DFT results

| Formula | Case | Method | Remark | ΔH‡ (298 K, singlet path, vs. separated reactants) [kJ mol⁻¹] |
|---|---|---|---|---|
| Sb(N(CH₃)₂)3 + SiH₄ → Sb(N(CH₃)₂)2(SiH₃) + HN(CH₃)₂ (silylation, gas phase) | - | ωB97M-V//ωB97X-D3(BJ) | not checked against measurements | 120.7 |
| the gas-phase reaction Hf(MeCp)2(CH3)2 + SiH3OSiOSiH3 → Hf(Si(CH3)(OSiH3)2)(MeCp)2(CH3) | second reactant: a molecular model of a twofold Si, which is a silylene; surface modeled: silica | r²SCAN-D4//ωB97X-D3(BJ) | not checked against measurements | -18.5 |
| reaction of Mo(CH₂CHCH₂)₄ with CH₃OH to form Mo(CH₂CHCH₂)₃(CH₃O) and CH₃CHCH₂ in the gas phase | - | PBE0-D3(BJ)//ωB97X-D3(BJ) | the same calculation in ωB97M-V missed its lab check on activation energies | 61.2 |
| vapor-phase oxidative addition (OA) step MoCl₄ + H₂S → MoH(SH)Cl₄ | - | PBE0-D3(BJ)//ωB97X-D3(BJ) | the same calculation in ωB97M-V missed its lab check on activation energies | 102.4 |